Calculated properties

When the (110) surface of Ni (Fm-3m) is measured, the work function is 5.04 eV (fcc, single crystal, (110) face, photoemission). Calculations on a (1 1 0) slab of fcc nickel with r2SCAN yield a WF of 4.5 eV.